Computed values

At the r²SCAN+rVV10//rev-vdW-DF2 level, the reaction SiH2Cl2* → SiH2Cl* + Cl* on Si-terminated PtSi(011) (axes b < a < c) precovered with 5.1 F per nm² (1.58 nm² cell) (remark: the same calculation in rev-vdW-DF2 missed its lab check on clean surfaces' barriers; it binds differently on the clean surface) shows a TS energy shift, covered minus clean surface, gas-referenced of 1.37 eV. According to r²SCAN+rVV10//rev-vdW-DF2, the reaction Ti(CH3)Cl3* → Ti(CH2)Cl3* + H* on Al-terminated γ-TiAl(110) precovered with 6.6 C2H5 per nm² (surface cell area 1.37 nm²) (remark: the same calculation in rev-vdW-DF2 missed its lab check on clean surfaces' barriers; the surface itself rearranges; the layer rearranges into a higher form than its reference, and a lower one may exist; may include a further rebuilding of the surface; the slab's lower magnetic state isn't used; it binds differently on the clean surface) has a TS energy shift, covered minus clean surface, gas-referenced of 3.41 eV. According to optB88-vdW//rev-vdW-DF2, the reaction Ni(CH2CHCH2)(Cp)* → Ni(Cp)* + CH2CHCH2* on Si-terminated NiSi2(111) precovered with 7.8 Cl per nm² (1.15 nm² cell) (remark: the same calculation in rev-vdW-DF2 missed its lab check on clean surfaces' barriers; the surface itself rearranges; the layer rearranges into a higher form than its reference, and a lower one may exist; it binds differently on the clean surface) has a TS energy shift, covered minus clean surface, gas-referenced of 2.49 eV. According to optB88-vdW//rev-vdW-DF2, the reaction Mo(CH2CHCH2)Cp(CO)2* → Mo(CH2CCH2)Cp(CO)2* + H* on Mo(321) precovered with 1.8 CH2CHCH2 per nm² (1.67 nm² cell) (remark: the same calculation in rev-vdW-DF2 missed its lab check on clean surfaces' barriers; the layer rearranges into a higher form than its reference, and a lower one may exist; the search may have missed a lower arrangement of the layer; the clean surface was searched harder than the layer; it binds differently on the clean surface) has a TS energy shift, covered minus clean surface, gas-referenced of 1.00 eV. According to r²SCAN+rVV10//rev-vdW-DF2, HCHO* dissociation to HCO* + H* on CH$_2$CHCH$_2$/Ir(111) with 2.9 CH$_2$CHCH$_2$ species/nm² (surface cell area 1.03 nm²) (remark: the same calculation in rev-vdW-DF2 missed its lab check on clean surfaces' barriers; the saddle is mainly another motion than the bond's breaking; the clean surface's value is doubtful) has a TS energy shift, covered minus clean surface, gas-referenced of -0.09 eV. At the RPBE//rev-vdW-DF2 level, the SiH$_2$Cl$_2$* → SiHCl$_2$* + H* step on Si-terminated t-WSi$_2$(112) at a N(CH$_3$)$_2$ precoverage of 4.0 nm⁻² (surface cell area 1.24 nm²) (remark: the barrier may be too high, as the path starts above the reactants' lowest state; it binds differently on the clean surface) shows a TS energy shift, covered minus clean surface, gas-referenced of 1.64 eV. At the rev-vdW-DF2 level, the reaction Rh(CH2CHCHCH2)(Cp)* + O* → Rh(CH2CHCCH2)(Cp)* + OH* on Rh(211) precovered with 7.9 O per nm² (surface cell area 1.78 nm²) (remark: this method missed its lab check on clean surfaces' barriers; the barrier may be too high, as the path starts above the reactants' lowest state; the layer rearranges into a higher form than its reference, and a lower one may exist; the clean surface's cell may differ in width; it binds differently on the clean surface) shows a TS energy shift, covered minus clean surface, gas-referenced of 3.13 eV. According to rev-vdW-DF2, the reaction SiH$_2$I$_2$* → SiHI$_2$* + H* on Si-terminated CoSi$_2$(111) precovered with 3.4 acac per nm² (1.49 nm² cell, acac: acetylacetonate) (remark: this method missed its lab check on clean surfaces' barriers; the layer has a lower arrangement that the search missed; the surface itself rearranges; counts from the reactant's rearranged layer; the top may be too high, as its layer is in a higher form than the reactant's; the clean surface's cell may differ in width; the clean surface's value is doubtful) has a TS energy shift, covered minus clean surface, gas-referenced of 1.15 eV. According to RPBE//rev-vdW-DF2, the reaction Ru(CH2CHCHCH2)(PhEt)* → Ru(CH2CHCCH2)(PhEt)* + H* on Ru(10-15) precovered with 5.9 CO per nm² (1.69 nm² cell, PhEt: ethylbenzene) has a TS energy shift, covered minus clean surface, gas-referenced of 1.84 eV. At the r²SCAN+rVV10//rev-vdW-DF2 level, RuCl₂(CO)₃* + H* → RuCl(CO)₃* + HCl* at the Al-terminated (100) facet of RuAl with 13.0 H per nm² already preadsorbed (lateral cell area: 1.07 nm²) (remark: the same calculation in rev-vdW-DF2 missed its lab check on clean surfaces' barriers; only an estimate, as no saddle converged; the clean surface's value is doubtful) shows a TS energy shift, covered minus clean surface, gas-referenced of -0.07 eV. At the r²SCAN+rVV10//rev-vdW-DF2 level, Ta(CH$_3$)$_3$Cl$_2$* → Ta(CH$_2$)(CH$_3$)$_2$Cl$_2$* + H* over Si-terminated TaSi$_2$(10$\bar{1}$2) in the presence of 6.5 CH$_3$ per nm² (surface cell area 1.53 nm²) (remark: the same calculation in rev-vdW-DF2 missed its lab check on clean surfaces' barriers; the surface itself rearranges; the layer rearranges into a higher form than its reference, and a lower one may exist; a lower path, on which other bonds change too, may exist; it binds differently on the clean surface) shows a TS energy shift, covered minus clean surface, gas-referenced of 1.84 eV. At the rev-vdW-DF2 level, the elementary step Ni(CH$_2$CHCH$_2$)$_2$* → Ni(CH$_2$CHCH$_2$)(CH$_2$CCH$_2$)* + H* on δ-phase Ni$_2$Si(100) in the b < a < c axis setting (Ni termination) with Cl pre-adsorbed at 5.7 per nm² (surface cell area 1.05 nm²) (remark: this method missed its lab check on clean surfaces' barriers; the layer rearranges into a higher form than its reference, and a lower one may exist; DFT didn't follow the whole path; it binds differently on the clean surface) shows a TS energy shift, covered minus clean surface, gas-referenced of 1.52 eV. According to r²SCAN+rVV10//rev-vdW-DF2, the reaction SiHCl3* → SiHCl2* + Cl* on Co/Si-terminated CoSi(100) precovered with 1.3 iPr-amd per nm² (1.56 nm² cell, iPr-amd: N,N'-diisopropylacetamidinate) (remark: the same calculation in rev-vdW-DF2 missed its lab check on clean surfaces' barriers; the saddle is mainly another motion than the bond's breaking; the slab's lower magnetic state isn't used; it binds differently on the clean surface; the clean surface's cell may differ in width) has a TS energy shift, covered minus clean surface, gas-referenced of 0.90 eV. At the rev-vdW-DF2 level, SiHCl$_3$(a) → SiHCl$_2$(a) + Cl(a) on Si-terminated t-MoSi$_2$(112) predosed to a coverage of 5.6 I atoms/nm² (surface cell area 1.24 nm²) (remark: this method missed its lab check on clean surfaces' barriers; the barrier may be too high, as the path starts above the reactants' lowest state; the surface itself rearranges; the layer rearranges into a higher form than its reference, and a lower one may exist; the search may have missed a lower arrangement of the layer; it binds differently on the clean surface) shows a TS energy shift, covered minus clean surface, gas-referenced of 1.21 eV. At the rev-vdW-DF2 level, the reaction SiH2Cl2* → SiHCl2* + H* on Ni/Si-terminated NiSi(111) precovered with 6.9 Cl per nm² (1.16 nm² cell) (remark: this method missed its lab check on clean surfaces' barriers; it binds differently on the clean surface) shows a TS energy shift, covered minus clean surface, gas-referenced of 0.56 eV. At the RPBE//rev-vdW-DF2 level, SiH$_3$N(CH$_3$)$_2$(ads) → N(CH$_3$)$_2$(ads) + SiH$_3$(ads) on Si-terminated TiSi$_2$(111) (C54 phase) precovered with 1.7×10¹⁴ C$_6$H$_6$ per cm² (surface cell area 1.82 nm²) (remark: the barrier may be too high, as the path starts above the reactants' lowest state; the clean surface's cell may differ in width; the clean surface's value is doubtful) shows a TS energy shift, covered minus clean surface, gas-referenced of -0.01 eV. According to RPBE//rev-vdW-DF2, the reaction TiCpCl3* → TiCl3* + (Cp)* on Al-terminated Al3Ti(110) precovered with 17.1 Al per nm² (1.4 nm² cell) (remark: the barrier may be too high, as the path starts above the reactants' lowest state; DFT didn't follow the whole path; the clean surface's value is doubtful; it binds differently on the clean surface) has a TS energy shift, covered minus clean surface, gas-referenced of 0.53 eV. According to optB88-vdW//rev-vdW-DF2, H elimination from adsorbed SiH$_3$N(CH$_3$)$_2$ to adsorbed SiH$_2$N(CH$_3$)$_2$ on Si-terminated IrSi(011) (lattice axes b < a < c) carrying 19.1 Ir/nm² (surface cell area 1.57 nm²) (remark: the same calculation in rev-vdW-DF2 missed its lab check on clean surfaces' barriers; the saddle is mainly another motion than the bond's breaking; the clean surface's value is doubtful) has a TS energy shift, covered minus clean surface, gas-referenced of -0.17 eV. At the r²SCAN+rVV10//rev-vdW-DF2 level, Ru(PF$_3$)$_2$* → Ru(PF$_3$)* + PF$_3$* on Si-precovered (14.4 nm⁻²) Ru/Si-terminated CsCl-type RuSi(110) (surface cell area 0.97 nm²) (remark: the same calculation in rev-vdW-DF2 missed its lab check on clean surfaces' barriers; the barrier may be too high, as the path starts above the reactants' lowest state; the surface itself rearranges; the clean surface was searched harder than the layer; it binds differently on the clean surface; the clean surface's value is doubtful) shows a TS energy shift, covered minus clean surface, gas-referenced of -0.84 eV. At the RPBE//rev-vdW-DF2 level, the reaction RhCl(CO)2* → Rh(CO)2* + Cl* on Al/Rh-terminated RhAl(110) precovered with 5.9 Cl per nm² (1.01 nm² cell) (remark: the saddle has no imaginary mode on a rigid slab; the clean surface's value is doubtful) shows a TS energy shift, covered minus clean surface, gas-referenced of 1.56 eV. According to r²SCAN+rVV10//rev-vdW-DF2, the AlH(CH$_3$)$_2$* → AlH(CH$_3$)* + CH$_3$* step on a mixed Al/Sc-terminated Al$_3$Sc(111) slab carrying 8.6 co-adsorbed Cl per nm² (surface cell area 1.16 nm²) (remark: the same calculation in rev-vdW-DF2 missed its lab check on clean surfaces' barriers; it binds differently on the clean surface) has a TS energy shift, covered minus clean surface, gas-referenced of 1.00 eV. At the optB88-vdW//rev-vdW-DF2 level, the reaction RhF5* → RhF4* + F* on Si-terminated MnP-type RhSi(011) (axes b < a < c) precovered with 7.6 F per nm² (surface cell area 1.58 nm²) (remark: the same calculation in rev-vdW-DF2 missed its lab check on clean surfaces' barriers; the surface itself rearranges; the layer rearranges into a higher form than its reference, and a lower one may exist; the search may have missed a lower arrangement of the layer; the clean surface's value is doubtful) shows a TS energy shift, covered minus clean surface, gas-referenced of 2.57 eV. At the RPBE//rev-vdW-DF2 level, the reaction Cu(acac)2* → Cu(acac)* + acac* on Al-terminated θ-CuAl2(001) precovered with 1.6 acac per nm² (1.83 nm² cell, acac: acetylacetonate) (remark: the saddle has no imaginary mode on a rigid slab; the surface itself rearranges; the layer rearranges into a higher form than its reference, and a lower one may exist; the saddle is mainly another motion than the bond's breaking; the clean surface's value is doubtful; the top lies below the separated reactants or products) shows a TS energy shift, covered minus clean surface, gas-referenced of 1.18 eV.